At the detailed balance with unit sticking on r2SCAN+rVV10//rev-vdW-DF2 level, Mo(C6H6)2 adsorbed on Mo(110) (remark: the same calculation in rev-vdW-DF2 missed its lab check on binding energies) shows a lg(k_des/s⁻¹) at T = 200 °C of -8.3, a lg(k_des/s⁻¹) at T = 300 °C of -4.1 and a lg(k_des/s⁻¹) at T = 400 °C of -1.1.
According to CCSD(T)//ωB97X-D3(BJ), the gas-phase dissociative ionization e⁻ + LaI2(OH) → LaI(OH) + I⁺ + 2 e⁻ (remark: not checked against measurements; includes a large, rough spin-orbit shift) has a thermochemical threshold Eth(0 K) of 14.14 eV.